Computed values

amorphous ternary oxide containing indium and gallium in a mole ratio of 1 to 5, O atom (bonded to 3 Ga; 2.83 Å from the defect) at interstitial H (charge -1; as H on metal; nearest metals Ga at 1.5 Å, Ga at 3.0 Å, Ga at 3.0 Å, Ga at 3.2 Å and Ga at 3.3 Å) / r2SCAN (remark: not checked against measurements; a learned potential made the glass; usually not the lowest form at this charge; without the cell's charged background, about 0.2 eV higher per unit of positive charge; with the core hole its sign may differ) / initial-state O 1s core-level binding energy shift relative to the O average in the defect-free film: -0.43 eV / initial-state O 1s core-level binding energy shift relative to the same atom in the defect-free structure: -0.26 eV
amorphous In-Ga oxide (In:Ga = 1:2), O atom (neighbours Ga at 1.81 Å (which has 4 O), Ga at 1.95 Å (5 O), In at 2.22 Å (6 O); 2.66 Å from the defect) at an O vacancy (charge 0; the missing O was bonded to 1 In and 3 Ga; nearest metals Ga at 1.6 Å, Ga at 1.7 Å, Ga at 2.3 Å, In at 2.7 Å and Ga at 3.2 Å) / r2SCAN (remark: not checked against measurements; a learned potential made the glass; with the core hole its sign may differ) / initial-state O 1s core-level binding energy shift relative to the O average in the defect-free film: 0.12 eV / initial-state O 1s core-level binding energy shift relative to the same atom in the defect-free structure: 0.31 eV
amorphous ternary oxide containing indium and gallium in a mole ratio of 2 to 1, O atom (bonded to 2 In and 1 Ga; 2.02 Å from the defect) at interstitial H (charge -1; as a hydroxyl; nearest metals In at 2.8 Å, In at 2.9 Å, Ga at 2.9 Å, In at 3.0 Å and In at 3.1 Å) / r2SCAN (remark: not checked against measurements; a learned potential made the glass; metals trap two of the electrons, and in HSE06 such forms are almost never as stable as charge +1; includes a lasting rearrangement of the glass; without the cell's charged background, about 0.2 eV higher per unit of positive charge; with the core hole its sign may differ) / initial-state O 1s core-level binding energy shift relative to the O average in the defect-free film: 0.69 eV / initial-state O 1s core-level binding energy shift relative to the same atom in the defect-free structure: 0.34 eV
amorphous multicomponent oxide with In, Ga and Zn cations in a mole ratio of 1:3:2, O atom (bonded to 1 In, 1 Ga and 2 Zn; 3.79 Å from the defect) at interstitial H (charge +1; as a hydroxyl; nearest metals Ga at 2.4 Å, Ga at 2.5 Å, Ga at 2.5 Å, Zn at 2.6 Å and In at 3.1 Å) / r2SCAN (remark: not checked against measurements; a learned potential made the glass; without the cell's charged background, about 0.2 eV higher per unit of positive charge; with the core hole its sign may differ) / initial-state O 1s core-level binding energy shift relative to the O average in the defect-free film: 0.04 eV / initial-state O 1s core-level binding energy shift relative to the same atom in the defect-free structure: 0.09 eV
amorphous In-Zn oxide (In:Zn = 2:1), O atom (of a hydroxyl; neighbours Zn at 1.91 Å (which has 4 O), In at 2.30 Å (6 O); H at 0.976 Å; 0.98 Å from the defect) at interstitial H (charge +1; as a hydroxyl; nearest metals Zn at 2.4 Å, In at 2.6 Å, In at 2.8 Å, In at 2.9 Å and In at 3.0 Å) / r2SCAN (remark: not checked against measurements; a learned potential made the glass; the structure isn't a minimum in HSE06; without the cell's charged background, about 0.2 eV higher per unit of positive charge; with the core hole its sign may differ) / initial-state O 1s core-level binding energy shift relative to the O average in the defect-free film: 0.39 eV / initial-state O 1s core-level binding energy shift relative to the same atom in the defect-free structure: 0.69 eV
amorphous multicomponent oxide with In, Ga and Zn cations in a mole ratio of 1:2:1, O atom (bonded to 1 In, 1 Ga and 1 Zn; 3.68 Å from the defect) at interstitial H (charge -1; as a hydroxyl; nearest metals Zn at 2.5 Å, Ga at 2.5 Å, Ga at 2.6 Å, Zn at 2.9 Å and Ga at 3.1 Å) / r2SCAN (remark: not checked against measurements; a learned potential made the glass; it may ionize in a larger cell; metals trap two of the electrons, and in HSE06 such forms are almost never as stable as charge +1; includes a lasting rearrangement of the glass; without the cell's charged background, about 0.2 eV higher per unit of positive charge; with the core hole its sign may differ) / initial-state O 1s core-level binding energy shift relative to the O average in the defect-free film: -0.12 eV / initial-state O 1s core-level binding energy shift relative to the same atom in the defect-free structure: -0.18 eV
amorphous multicomponent oxide with In, Ga and Zn cations in a mole ratio of 2:1:2, O atom (bonded to 2 Ga and 2 Zn; 2.93 Å from the defect) at an O vacancy with one H 2.2 Å away (charge -1; as H on metal; the missing O was bonded to 3 In and 1 Ga; the metals nearest to the vacant site are Ga at 1.6 Å, In at 2.2 Å, In at 2.5 Å, In at 2.5 Å and Ga at 3.4 Å) / r2SCAN (remark: not checked against measurements; a learned potential made the glass; it may ionize in a larger cell; metals trap two of the electrons, and in HSE06 such forms are almost never as stable as charge +1; without the cell's charged background, about 0.2 eV higher per unit of positive charge; with the core hole its sign may differ) / initial-state O 1s core-level binding energy shift relative to the O average in the defect-free film: 0.34 eV / initial-state O 1s core-level binding energy shift relative to the same atom in the defect-free structure: -0.10 eV
amorphous In-Zn oxide (In:Zn = 1:5), O atom (bonded to 2 In and 2 Zn; 3.07 Å from the defect) at an O vacancy holding one H (charge -1; as H on metal; the missing O was bonded to 1 In and 3 Zn; nearest metals Zn at 1.8 Å, Zn at 2.0 Å, Zn at 2.2 Å, In at 2.7 Å and Zn at 3.0 Å) / r2SCAN (remark: not checked against measurements; a learned potential made the glass; it may ionize in a larger cell; metals trap two of the electrons, and in HSE06 such forms are almost never as stable as charge +1; includes a lasting rearrangement of the glass; without the cell's charged background, about 0.2 eV higher per unit of positive charge; with the core hole its sign may differ) / initial-state O 1s core-level binding energy shift relative to the O average in the defect-free film: 0.38 eV / initial-state O 1s core-level binding energy shift relative to the same atom in the defect-free structure: 0.16 eV
amorphous In-Zn oxide (In:Zn = 5:1), O atom (bonded to 3 In and 1 Zn; 3.04 Å from the defect) at an O vacancy (charge 0; the missing O was bonded to 1 In and 2 Zn; nearest metals Zn at 1.6 Å, Zn at 1.6 Å, In at 1.8 Å, In at 3.1 Å and In at 3.6 Å) / r2SCAN (remark: not checked against measurements; a learned potential made the glass; with the core hole its sign may differ) / initial-state O 1s core-level binding energy shift relative to the O average in the defect-free film: 0.29 eV / initial-state O 1s core-level binding energy shift relative to the same atom in the defect-free structure: 0.00 eV
amorphous In-Ga-Zn oxide (In:Ga:Zn = 5:1:6), O atom (bonded to 4 Zn; 2.63 Å from the defect) at interstitial H (charge -1; as H on metal; nearest metals Zn at 1.7 Å, Zn at 1.9 Å, In at 2.3 Å, Zn at 2.5 Å and Zn at 3.1 Å) / r2SCAN (remark: not checked against measurements; a learned potential made the glass; usually not the lowest form at this charge; includes a lasting rearrangement of the glass; without the cell's charged background, about 0.2 eV higher per unit of positive charge; with the core hole its sign may differ) / initial-state O 1s core-level binding energy shift relative to the O average in the defect-free film: -0.29 eV / initial-state O 1s core-level binding energy shift relative to the same atom in the defect-free structure: -0.16 eV
amorphous ternary oxide containing gallium and zinc in a mole ratio of 1 to 5, O atom (bonded to 4 Zn; 2.99 Å from the defect) at interstitial H (charge +1; as a hydroxyl; nearest metals Zn at 2.5 Å, Zn at 2.5 Å, Zn at 2.6 Å, Zn at 2.8 Å and Zn at 2.9 Å) / r2SCAN (remark: not checked against measurements; a learned potential made the glass; includes a lasting rearrangement of the glass; without the cell's charged background, about 0.2 eV higher per unit of positive charge; with the core hole its sign may differ) / initial-state O 1s core-level binding energy shift relative to the O average in the defect-free film: -0.33 eV / initial-state O 1s core-level binding energy shift relative to the same atom in the defect-free structure: -0.04 eV
InGaZnO$_4$ with an amorphous structure, O atom (bonded to 3 In and 1 Zn; 2.61 Å from the defect) at an O vacancy holding two H (charge 0; as one H on metal and a hydroxyl; the missing O was bonded to 3 In; nearest metals In at 2.0 Å, In at 2.2 Å, In at 2.3 Å, Zn at 3.0 Å and In at 3.2 Å) / r2SCAN (remark: not checked against measurements; a learned potential made the glass; includes a lasting rearrangement of the glass; with the core hole its sign may differ) / initial-state O 1s core-level binding energy shift relative to the O average in the defect-free film: 0.26 eV / initial-state O 1s core-level binding energy shift relative to the same atom in the defect-free structure: 0.15 eV
amorphous multicomponent oxide with In, Ga and Zn cations in a mole ratio of 2:3:1, O atom (bonded to 3 In and 1 Ga; 3.30 Å from the defect) at an O vacancy with one H 4.2 Å away (charge -1; as H on metal; the missing O was bonded to 2 In and 2 Ga; the metals nearest to the vacant site are In at 1.6 Å, Zn at 1.8 Å, Ga at 1.9 Å, Ga at 3.1 Å and Ga at 3.6 Å) / r2SCAN (remark: not checked against measurements; a learned potential made the glass; it may ionize in a larger cell; metals trap two of the electrons, and in HSE06 such forms are almost never as stable as charge +1; without the cell's charged background, about 0.2 eV higher per unit of positive charge; with the core hole its sign may differ) / initial-state O 1s core-level binding energy shift relative to the O average in the defect-free film: 0.35 eV / initial-state O 1s core-level binding energy shift relative to the same atom in the defect-free structure: -0.12 eV
amorphous ternary oxide containing indium and zinc in a mole ratio of 1 to 1, O atom (bonded to 2 In and 2 Zn; 3.31 Å from the defect) at an O vacancy (charge 0; the missing O was bonded to 1 In and 2 Zn; nearest metals Zn at 1.4 Å, Zn at 1.7 Å, In at 1.9 Å, Zn at 3.4 Å and Zn at 3.5 Å) / r2SCAN (remark: not checked against measurements; a learned potential made the glass; with the core hole its sign may differ) / initial-state O 1s core-level binding energy shift relative to the O average in the defect-free film: 0.14 eV / initial-state O 1s core-level binding energy shift relative to the same atom in the defect-free structure: 0.02 eV
amorphous multicomponent oxide with In, Ga and Zn cations in a mole ratio of 10:1:1, O atom (bonded to 3 In and 1 Ga; 2.92 Å from the defect) at an O vacancy with one H 3.1 Å away (charge -1; as H on metal; the missing O was bonded to 4 In; the metals nearest to the vacant site are In at 1.7 Å, In at 1.9 Å, In at 2.2 Å, In at 3.1 Å and In at 3.7 Å) / r2SCAN (remark: not checked against measurements; a learned potential made the glass; it may ionize in a larger cell; metals trap two of the electrons, and in HSE06 such forms are almost never as stable as charge +1; without the cell's charged background, about 0.2 eV higher per unit of positive charge; with the core hole its sign may differ) / initial-state O 1s core-level binding energy shift relative to the O average in the defect-free film: 0.24 eV / initial-state O 1s core-level binding energy shift relative to the same atom in the defect-free structure: -0.07 eV
amorphous multicomponent oxide with In, Ga and Zn cations in a mole ratio of 1:1:4, O atom (bonded to 1 In, 1 Ga and 1 Zn; 3.12 Å from the defect) at an O vacancy holding one H (charge +1; as H on metal; the missing O was bonded to 1 In, 1 Ga and 2 Zn; nearest metals Ga at 1.8 Å, Zn at 2.0 Å, In at 2.5 Å, Zn at 2.6 Å and Ga at 3.2 Å) / r2SCAN (remark: not checked against measurements; a learned potential made the glass; without the cell's charged background, about 0.2 eV higher per unit of positive charge; with the core hole its sign may differ) / initial-state O 1s core-level binding energy shift relative to the O average in the defect-free film: -0.27 eV / initial-state O 1s core-level binding energy shift relative to the same atom in the defect-free structure: -0.02 eV
amorphous multicomponent oxide with In, Ga and Zn cations in a mole ratio of 3:2:1, O atom (bonded to 2 Ga and 2 Zn; 3.96 Å from the defect) at interstitial H (charge +1; as a hydroxyl; nearest metals In at 2.5 Å, Zn at 2.5 Å, Zn at 2.8 Å, In at 2.9 Å and In at 3.0 Å) / r2SCAN (remark: not checked against measurements; a learned potential made the glass; without the cell's charged background, about 0.2 eV higher per unit of positive charge; with the core hole its sign may differ) / initial-state O 1s core-level binding energy shift relative to the O average in the defect-free film: 0.28 eV / initial-state O 1s core-level binding energy shift relative to the same atom in the defect-free structure: 0.36 eV
amorphous ternary oxide containing indium and gallium in a mole ratio of 1 to 1, O atom (of a hydroxyl; neighbours Ga at 2.01 Å (which has 5 O), In at 2.13 Å (5 O), In at 2.44 Å (6 O); H at 0.982 Å; 0.98 Å from the defect) at interstitial H (charge -1; as a hydroxyl; nearest metals Ga at 2.3 Å, Ga at 2.5 Å, In at 2.6 Å, Ga at 2.6 Å and In at 2.9 Å) / r2SCAN (remark: not checked against measurements; a learned potential made the glass; metals trap two of the electrons, and in HSE06 such forms are almost never as stable as charge +1; includes a lasting rearrangement of the glass; without the cell's charged background, about 0.2 eV higher per unit of positive charge; with the core hole its sign may differ) / initial-state O 1s core-level binding energy shift relative to the O average in the defect-free film: 0.23 eV / initial-state O 1s core-level binding energy shift relative to the same atom in the defect-free structure: 0.46 eV
amorphous ternary oxide containing gallium and zinc in a mole ratio of 5 to 1, O atom (bonded to 2 Ga and 1 Zn; 3.38 Å from the defect) at interstitial H (charge +1; as a hydroxyl; nearest metals Ga at 2.3 Å, Ga at 2.4 Å, Ga at 2.7 Å, Ga at 2.9 Å and Ga at 3.0 Å) / r2SCAN (remark: not checked against measurements; a learned potential made the glass; without the cell's charged background, about 0.2 eV higher per unit of positive charge; with the core hole its sign may differ) / initial-state O 1s core-level binding energy shift relative to the O average in the defect-free film: -0.10 eV / initial-state O 1s core-level binding energy shift relative to the same atom in the defect-free structure: 0.12 eV
amorphous ternary oxide containing gallium and zinc in a mole ratio of 1 to 2, O atom (neighbours Ga at 1.88 Å (which has 4 O), Zn at 1.98 Å (4 O), Zn at 2.00 Å (4 O), Zn at 2.04 Å (4 O)), melt-quench model no. 6, without defects / r2SCAN (remark: not checked against measurements; a learned potential made the glass) / initial-state O 1s core-level binding energy shift relative to the O average in the defect-free film: 0.89 eV
amorphous ternary oxide containing indium and zinc in a mole ratio of 1 to 2, O atom (bonded to 1 In and 3 Zn; 3.66 Å from the defect) at interstitial H (charge +1; as a hydroxyl; nearest metals Zn at 2.4 Å, Zn at 2.4 Å, Zn at 2.5 Å, Zn at 2.6 Å and In at 2.6 Å) / r2SCAN (remark: not checked against measurements; a learned potential made the glass; without the cell's charged background, about 0.2 eV higher per unit of positive charge; with the core hole its sign may differ) / initial-state O 1s core-level binding energy shift relative to the O average in the defect-free film: 0.44 eV / initial-state O 1s core-level binding energy shift relative to the same atom in the defect-free structure: 0.08 eV
amorphous multicomponent oxide with In, Ga and Zn cations in a mole ratio of 4:1:1, O atom (bonded to 1 In, 1 Ga and 2 Zn; 3.61 Å from the defect) at interstitial H (charge +1; as a hydroxyl; nearest metals Zn at 2.4 Å, Zn at 2.5 Å, In at 2.6 Å, Ga at 2.6 Å and Ga at 2.8 Å) / r2SCAN (remark: not checked against measurements; a learned potential made the glass; without the cell's charged background, about 0.2 eV higher per unit of positive charge; with the core hole its sign may differ) / initial-state O 1s core-level binding energy shift relative to the O average in the defect-free film: 0.39 eV / initial-state O 1s core-level binding energy shift relative to the same atom in the defect-free structure: 0.12 eV
amorphous multicomponent oxide with In, Ga and Zn cations in a mole ratio of 1:4:1, O atom (bonded to 1 In, 2 Ga and 1 Zn; to 1 In and 2 Ga without the defect; 3.41 Å from the defect) at an O vacancy (charge 0; the missing O was bonded to 1 Ga and 2 Zn; nearest metals Zn at 1.5 Å, Ga at 1.7 Å, Zn at 1.9 Å, Ga at 3.2 Å and In at 3.6 Å) / r2SCAN (remark: not checked against measurements; a learned potential made the glass; includes a lasting rearrangement of the glass; with the core hole its sign may differ) / initial-state O 1s core-level binding energy shift relative to the O average in the defect-free film: 0.60 eV / initial-state O 1s core-level binding energy shift relative to the same atom in the defect-free structure: 0.40 eV
amorphous multicomponent oxide with In, Ga and Zn cations in a mole ratio of 4:2:3, O atom (bonded to 2 In and 2 Ga; to 1 In and 2 Ga without the defect; 3.84 Å from the defect) at an O vacancy (charge 0; the missing O was bonded to 2 In and 1 Zn; nearest metals In at 1.8 Å, Zn at 2.0 Å, In at 2.1 Å, In at 3.5 Å and Ga at 3.5 Å) / r2SCAN (remark: not checked against measurements; a learned potential made the glass; with the core hole its sign may differ) / initial-state O 1s core-level binding energy shift relative to the O average in the defect-free film: 0.68 eV / initial-state O 1s core-level binding energy shift relative to the same atom in the defect-free structure: -0.13 eV